DFT results

## monoclinic Ga2O3, complex formed by a Zn dopant on a Ga site and an O vacancy defect, charge state -1, O site with 3 Ga neighbours at 1.84–1.94 Å and Ga site with 6 O neighbours at 1.94–2.07 Å
r2SCAN results
remark: the vacancy's electrons may be shared out unevenly
O Bader charge averaged over 2 atoms located 2.3 Å from the center of the defect: -1.29 e
Ga Bader charge averaged over 2 atoms located 2.3 Å from the center of the defect: 1.31 e
O Bader charge averaged over 2 atoms located 2.4 Å from the center of the defect: -1.30 e
Bader charge of one O atom 2.9 Å from the defect center: -1.31 e
Bader charge of one O atom 3.0 Å from the defect center: -1.31 e
O Bader charge averaged over 3 atoms located 3.1 Å from the center of the defect: -1.30 e

## A-La2O3, Cu dopant on a La site, charge -2, atom: O with 3 La at 2.30 to 2.33 Å, 2.5 Å from the defect
r2SCAN results
ground-state Bader charge of O: -1.34 e
O Bader charge variation ΔQ with respect to the perfect lattice: 0.03 e

## bare GaAs(110), O atom (bonded to Ga and As of the surface) of adsorbed atomic O, coverage 0.74 per nm²
r²SCAN on r²SCAN+rVV10 geometries results
remark: a bond of the surface opens
Bader charge on O in the ground state: -1.17 e
Bader charge on O in the core-hole state, including the charge of the hole: -0.73 e
adsorbate Bader electron gain in the core-hole state (overstates charge transfer): 0.57

## hydroxylated monoclinic HfO2(-111), with 2.3 terminal OH and 2.3 bridging OH per nm², surface O atom (bonded to Hf, and to Hf of the adsorbate; accepting an H bond from O; level with the adsorbate-free surface's top heavy atom) beside the adsorbed product of the step O-Hf(C5H5)(NMe2)2* + O → O-Hf(C5H5)(NMe2)(NMeCH2)* + OH (earlier: HfCp(NMe2)3 binds at O-H and loses NMe2 as HNMe2), coverage 0.76 per nm²
r²SCAN on r²SCAN+rVV10 geometries results
remark: the product may have lower forms
Bader charge on O in the ground state: -1.25 e
Bader charge on O in the core-hole state, including the charge of the hole: -0.76 e

## (101) surface of α-cristobalite SiO2 with a single-silanol density of 4.9 nm⁻², surface O atom (bonded to H and Si, and to La of the adsorbate; level with the adsorbate-free surface's top heavy atom) beside the adsorbed product of the step O-La(C5H5)2* + O3 → O-La(C5H5)(C5H5O3)* (earlier: LaCp3 binds at O-H and loses Cp as CpH), 0.61 nm⁻² coverage
r²SCAN on r²SCAN+rVV10 geometries results
remark: the product may have lower forms
Bader charge on O in the ground state: -1.49 e
Bader charge on O in the core-hole state, including the charge of the hole: -0.91 e

## m-ZrO2, complex formed by a Si dopant on a Zr site and an O vacancy defect, charge 0, on the O site with 3 Zr at 2.05 to 2.16 Å, atom: O with 1 Si at 1.69 Å and 2 Zr at 2.14 to 2.22 Å, 1.7 Å from the defect
r2SCAN results
ground-state Bader charge of O: -1.49 e
O Bader charge variation ΔQ with respect to the perfect lattice: -0.19 e

## hydroxylated rutile SnO2(110) with 4.7 terminal and 4.7 bridging OH per nm², surface O atom (bonded to 2 Sn, and to Zn of the adsorbate; 0.7 Å below the adsorbate-free surface's top heavy atom) beside the adsorbed product of the step O-H* + ZnEt2 → O-ZnEt* + C2H6, 0.78 nm⁻² coverage
r²SCAN on r²SCAN+rVV10 geometries results
remark: the product may have lower forms
Bader charge on O in the ground state: -1.27 e
Bader charge on O in the core-hole state, including the charge of the hole: -0.79 e

## hydroxylated wurtzite ZnO(0001), with 5.6 bridging OH per nm², O atom (bonded to O and 2 Zn of the surface) of adsorbed atomic O, coverage 0.92 per nm²
r²SCAN on r²SCAN+rVV10 geometries results
remark: the slab has an unscreened polarization field; a bond of the surface opens; less sure, as electrons probably drifted into a level that the hole pulls down
Bader charge on O in the core-hole state, including the charge of the hole: -0.36 e
adsorbate Bader electron gain in the core-hole state (overstates charge transfer): 0.71

## p(2×1)-O/Mo(110) (0.5 ML, threefold hollow), surface O atom (bonded to 3 Mo, and to Si of the adsorbate; 0.2 Å above the adsorbate-free surface's top heavy atom) beside reacted SiH2(NEt2)2 (split into C8H21N2Si (on O) and H (on Mo)), 0.55 nm⁻² coverage
r²SCAN on r²SCAN+rVV10 geometries results
remark: other products may be lower
Bader charge on O in the ground state: -1.42 e
Bader charge on O in the core-hole state, including the charge of the hole: -0.91 e

## Si(100)-(2×1), with one OH and one H on each dimer, and every OH on the same side of the row, surface O atom (bonded to Si, and to Ga of the adsorbate; level with the adsorbate-free surface's top heavy atom) beside the adsorbed product of the step O-H* + GaMe3 → O-GaMe2* + CH4, coverage 0.85 per nm²
r²SCAN on r²SCAN+rVV10 geometries results
remark: the surface is metastable, as it has a lower form; the product may have lower forms
Bader charge on O in the ground state: -1.50 e
Bader charge on O in the core-hole state, including the charge of the hole: -0.88 e

## bare Rh(111), O atom (bonded to C and Ti, and to Rh of the surface; one of 3 alike) of intact adsorbed Ti(OMe)4, coverage 1.01 per nm²
r²SCAN on r²SCAN+rVV10 geometries results
Bader charge on O in the ground state: -1.12 e
Bader charge on O in the core-hole state, including the charge of the hole: -0.72 e
adsorbate Bader electron gain in the core-hole state (overstates charge transfer): 0.59
range of initial-state O 1s core-level shifts among like atoms (max − min): 0.24 eV